Calculated properties

BiPdO3 (P21/m, no. 11); HSE06; calculated band gap: 1.42 eV
Sr4LaMn5O13 (P2/m, no. 10); HSE06; calculated band gap: 0.00 eV
Ti5Ga2Al (I4/mmm, no. 139); r2SCAN; volume: 16.1 Å³/atom
CoNi2PtN (P4/mmm, no. 123); r2SCAN; volume: 10.8 Å³/atom